Calculated properties

r2SCAN predicts that nickel at the coincidence-lattice interface between the (0001) face of Ru and the (001) face of TiN (substituting on the most open Ru site, one solute atom per 1.01 nm², matched at 16:11 surface cells, rotated by 4.3°, TiN strained by 3.1% and -0.2%) (remark: not checked against measurements; an idealized interface, with no sites tried inside the TiN) has a segregation energy relative to a substitutional site in bulk Ru (negative = favorable segregation) of -0.02 eV.

r2SCAN ΔSCF on r2SCAN+rVV10 geometries predicts that an Al atom (bonded to 3 N, and to 3 O of the surface) of intact adsorbed Al(NMe2)3 on bare α-Al2O3(0001) (coverage 0.73 per nm²) (remark: not checked against measurements; partly dissociated, with a bond stretched by over 18%) has a core-level Al 2p3/2 binding-energy shift (relative to Al bonded to 3 N in gaseous Al(NMe2)3) of 1.13 eV, an initial-state part of the Al 2p3/2 shift (relative to Al bonded to 3 N in gaseous Al(NMe2)3) of 2.18 eV and a final-state (screening) part of the Al 2p3/2 shift (relative to Al bonded to 3 N in gaseous Al(NMe2)3) of -1.05 eV.

TASK on r2SCAN geometries predicts that Be-doped 3C-SiC (F-43m) with 6.25% of the Si sites substituted (3.0×10²¹ cm⁻³) (periodic array of neutral dopants, at the undoped r2SCAN lattice, site symmetry -43m, no spin-orbit coupling) (remark: not checked against measurements; another form is close in energy, and other methods may prefer it) has a shift due to doping of the lowest-energy minority-spin level arising from the splitting of the valence band maximum (VBM) of -0.623 eV, a spectral weight of the lowest-lying minority-spin level derived from the valence-band edge of 16 %, a doping-induced energy shift of the second-lowest VBM sublevel, minority spin of 0.394 eV and a share of the valence-band-edge spectral weight in its second-lowest split component (minority spin) of 83 %.

HSE06 on r2SCAN+rVV10 geometries predicts that a bilayer of BiTeCl (Cl-Bi-Te from the bottom) on BiTeCl (Te-Bi-Cl from the bottom) in AbC BcA stacking (sites lettered from the bottom, anions in capitals) (remark: not checked against measurements) has an E_VBM − E_vac (top-side vacuum, k at 0.20 of Γ→K) of -6.285 eV, a proportion of the valence-band-edge state localised in layer 1 from the bottom of 50 %, a proportion of the valence-band-edge state localised in layer 2 from the bottom of 50 %, an E_CBM at Γ w.r.t. the vacuum above the top surface of -3.924 eV, a layer 1 character of the conduction-band minimum (bottom layer = 1) of 50 % and a layer 2 character of the conduction-band minimum (bottom layer = 1) of 50 %.

PBE0-D3(BJ)/SMD//B3LYP-D4 gives the solution-phase reaction H2O2 + Al(OH)2(PH2)(H2O) → H2O + Al(OH)2(OPH2)(H2O) (solvent: water) (undissociated molecules at 1 mol/L in pure water, no explicit solvent) (remark: checked against only a few measurements) a Gibbs free energy of reaction at 25 °C of -393.4 kJ/mol.

r2SCAN predicts that a Zn atom (bonded to 3 O; to 4 O without the defect; 2.71 Å from the defect) at an O vacancy (charge +2; the missing O was bonded to 1 Ga and 3 Zn; nearest metals Ga at 2.0 Å, Zn at 2.1 Å, Zn at 2.6 Å, Zn at 2.7 Å and Ga at 3.2 Å) in amorphous Ga-Zn oxide (Ga:Zn = 1:5) (remark: not checked against measurements; a learned potential made the glass; without the cell's charged background, about 0.2 eV higher per unit of positive charge; with the core hole its sign may differ) has an initial-state Zn 1s core-level binding energy shift relative to the Zn average in the defect-free film of 0.57 eV and a change in the atom's initial-state Zn 1s binding energy on introducing the defect of 0.80 eV.

r2SCAN with semicore states predicts that an In atom (bonded to 5 O at 2.05 to 2.29 Å) in amorphous In-Ga-Zn oxide (In:Ga:Zn = 2:1:2) (defect-free, quenched sample 5) (remark: such values missed their lab check, which had only other elements; a learned potential made the glass) has a C_Q(¹¹⁵In) of 246 MHz.

rev-vdW-DF2 gives CHCHNH adsorbed on Co/Si-terminated CoSi2(110) a r(C–N) within the adsorbate of 1.40 angstrom and a r(N–H) within the adsorbate of 1.03 angstrom.

RPBE on rescaled rev-vdW-DF2 geometries gives H in place of one Mo atom 1.5 Å below the Si-terminated Mo3Si(110) surface (H sits at the side of the vacancy, whose formation is included) (remark: the same calculation in rev-vdW-DF2 missed its lab check on pure metals) a substitutional energy of H in place of Mo (H from ½ H2 gas, Mo to bulk Mo) of 1.97 eV and a seg. energy (ref. like site at depth 4.1 Å, negative favors this site) of -0.16 eV.

r2SCAN predicts that an O atom (bonded to 2 In and 2 Zn; to 1 In and 2 Zn without the defect; 2.81 Å from the defect) at an O vacancy holding one H (charge +1; as H on metal; the missing O was bonded to 2 In and 2 Zn; nearest metals Zn at 1.5 Å, In at 2.2 Å, In at 2.3 Å, Zn at 2.3 Å and Zn at 3.4 Å) in amorphous indium gallium zinc oxide with an atomic ratio of In:Ga:Zn = 3:1:1 (remark: not checked against measurements; a learned potential made the glass; without the cell's charged background, about 0.2 eV higher per unit of positive charge; with the core hole its sign may differ) has an initial-state O 1s core-level binding energy shift relative to the O average in the defect-free film of 0.01 eV and a change in the atom's initial-state O 1s binding energy on introducing the defect of 0.18 eV.

rev-vdW-DF2 predicts that an ordered monolayer of the carboxylic acid C7H6O2 (R-COOH → RCOO* + H*, R = phenyl, H* on a surface anion) on pristine (010) surface of β-Ga2O3 (remark: this kind of calculation missed its lab check) has a surface density that minimises the energy per adsorbed molecule (1.46, 2.91 and 4.37 compared) of 1.46 molecules/nm².

RPBE on rescaled r2SCAN geometries predicts that B bound to the Sc vacancy in ScAl [Pm-3m] (B next to 4 Al and 3 Sc, including the vacancy's formation, B taken from B2H6 with release of H2, removed Sc referred to the pure element) (remark: not checked against measurements; a site further from the vacancy may bind it more) has a dissolution energy neglecting zero-point vibrations of 2.52 eV and a dissolution energy with r2SCAN zero-point correction of 2.16 eV.

HSE06 on r2SCAN geometries gives the metal with the most spin at an O vacancy holding one H (charge 0; with one electron trapped on metals) in amorphous indium gallium oxide with an atomic In:Ga ratio of 1:5 (remark: not checked against measurements; a learned potential made the glass; this method's Ga and In couplings were 30 to 70% too small in two measured radicals; the isotropic part lacks core polarization; such forms are almost never the stable ones; some sites may ionize in a larger cell) an average Fermi contact coupling A_iso of ⁶⁹Ga over the 17 sites where that is Ga of 2673 MHz, an isotropic ⁶⁹Ga hyperfine coupling, lowest of 17 sites where that is Ga of 1079 MHz, a highest ⁶⁹Ga Fermi-contact hyperfine coupling across 17 sites where that is Ga of 4004 MHz, a site-to-site 1σ variation in the isotropic hyperfine coupling of ⁶⁹Ga over the 17 sites where that is Ga of 897 MHz, an isotropic ⁶⁹Ga hyperfine coupling (mean over the 13 sites where it's bonded to 3 O) of 2799 MHz and an isotropic ⁶⁹Ga hyperfine coupling (mean over the 4 sites where it's bonded to 4 O) of 2265 MHz.

r2SCAN predicts that a Ga atom (bonded to 4 O; 2.46 Å from the defect) at interstitial H (charge +1; as a hydroxyl; nearest metals Zn at 2.3 Å, Ga at 2.5 Å, Ga at 2.6 Å, Zn at 2.7 Å and Ga at 3.1 Å) in amorphous indium gallium zinc oxide with an atomic ratio of In:Ga:Zn = 1:3:6 (remark: such values missed their lab check; a learned potential made the glass) has a C_Q(⁷¹Ga) of -26.9 MHz and a η (EFG) of 0.81.

PBEsol on HSE06 geometries gives Mg on B's site next to Si on B's site in BN [F-43m] (charge +1, spin 1/2, about Cs symmetry, nucleus: N with 4 B at 1.56 to 1.57 Å, 2.31 Å from the atom with the most spin, mean of 2 alike) a ¹⁴N isotropic hyperfine coupling constant of 3.08 MHz, a nitrogen-14 anisotropic hyperfine parameter (A∥ − a)/2 of 3.60 MHz, a ¹⁴N quadrupole coupling constant e²qQ/h of 0.38 MHz and a local spin population from Voronoi analysis of 0.057 electrons.

r2SCAN+rVV10//rev-vdW-DF2 predicts that the dissociation of adsorbed Cp into cyclo[CCHCHCHCH]* and H* on the Si/Ti-terminated Ti5Si3(0001) surface (remark: not checked against measurements; run without spin, with rev-vdW-DF2's change with spin added; the program warned about an electronic state) has a reaction energy E_rxn, non-interacting separate adsorbates of -1.01 eV.

RPBE on rescaled r2SCAN geometries predicts that a freestanding 1 nm (0001) film of Cu2Al3 [P-3m1] (10 atomic layers, both faces Al-terminated and cut 0.95 Å above the next Cu layer, 300 K, current along [11-20]) (remark: not checked against measurements) has a width-normalised ballistic conductance for a chemical potential shift of -0.2 eV of 9.08 G₀/nm, a width-normalised ballistic conductance for a chemical potential shift of -0.1 eV of 9.25 G₀/nm, a width-normalised ballistic conductance for a chemical potential shift of +0.1 eV of 9.53 G₀/nm and a width-normalised ballistic conductance for a chemical potential shift of +0.2 eV of 8.25 G₀/nm.

PBEsol on r2SCAN geometries gives interstitial O (4.0 Å into the electrode from the electrode's outer plane; nearest its centre are O at 0.0 Å, Al at 1.8 Å and Ti at 2.0 Å) in a stack of amorphous HfO2 sandwiched between Ti3AlC(001) electrodes (remark: atoms' shifts narrowly missed their lab check; one small model of the interface; the stack's own moments are left out) a defect-induced Al 2p BE shift in the initial-state approximation (one atom, 1.8 Å from the defect center) of 0.39 eV, an average initial-state Ti 2p BE shift due to the defect for 2 atoms 2.0 Å from its center of 0.17 eV, an average initial-state Ti 2p BE shift due to the defect for 2 atoms 2.1 Å from its center of 0.17 eV, a defect-induced Al 2p BE shift in the initial-state approximation (one atom, 2.7 Å from the defect center) of -0.02 eV, an average initial-state C 1s BE shift due to the defect for 4 atoms 3.0 Å from its center of 0.03 eV and an average initial-state Ti 2p BE shift due to the defect for 2 atoms 3.5 Å from its center of -0.04 eV.

CCSD(T)//ωB97X-D3(BJ) predicts that O atom loss from gaseous ReO2F3 to form ReOF3 (remark: not checked against measurements; some of this molecule's thresholds have a large triples correction) has a bond dissociation energy D_0 of 5.79 eV.

r2SCAN on HSE06 geometries gives a Si_Hf-Ti_Hf pair in monoclinic HfO2 (charge +1, spin 1/2, about C1 symmetry, nucleus: Ti with 6 O at 1.81 to 2.28 Å, part of the defect, 3.16 Å from the atom with the most spin) (remark: not checked against measurements; a lower, rearranged state exists) an e²qQ/h of ⁴⁷Ti of 32.5 MHz.

dielectric-dependent range-separated hybrid r2SCAN gives zinc ad-atom on a single freestanding sheet of 2H-phase WS2 a stable defect charge q (E_F = midgap) of 0.00 e, a highest accessible stable charge state q of 1 e and a lowest accessible stable charge state q of 0.00 e.

PBEsol ΔSCF on r2SCAN+rVV10 geometries predicts that a surface Ti atom (bonded to 5 O, and to Cl of the adsorbate; 1.6 Å below the adsorbate-free surface's top heavy atom; one of 2 alike) beside intact adsorbed SiHCl3 on hydroxylated (001) surface of anatase TiO2 with 4.7 terminal OH groups per nm² (coverage 0.78 per nm²) (remark: its lab check passed, but had no case like this; the real surface's full reconstruction is left out; its calibration, in a metal, may not carry over; less sure for a transition metal in a compound) has a Ti 2p3/2 core-level binding energy (CLBE, from the surface's pre-adsorption vacuum level, aligned to one measured peak) of 463.00 eV.

dielectric-dependent r2SCAN hybrid on r2SCAN geometries predicts that the Ga vacancy at the Ga-core 30° Shockley partial in GaP [F-43m] (Burgers vector 1/6⟨112⟩, line along ⟨110⟩, glide plane (111), core structure: glide set, with its core atoms paired along the line, one defect per 15.4 Å of line) (remark: the same calculation in r2SCAN missed its lab check in Si; includes the potential of a charged line, which depends on the cell) has a binding energy to the dislocation (positive = attractive) for a mid-gap Fermi level, charge state -1 at the core and -2 in the bulk of 1.91 eV.

DD-RSH-CAM predicts that the point defect Sn_S in cubic ZnS has a shortest Sn–Zn separation, defect charge 0 of 2.50 angstrom, a displacement of Sn from the lattice site in charge state 0 of 0.04 angstrom, a shortest Sn–Zn separation, defect charge -1 of 2.45 angstrom, a displacement of Sn from the lattice site in charge state -1 of 0.07 angstrom, a shortest Sn–Zn separation, defect charge -2 of 2.42 angstrom and a displacement of Sn from the lattice site in charge state -2 of 0.06 angstrom.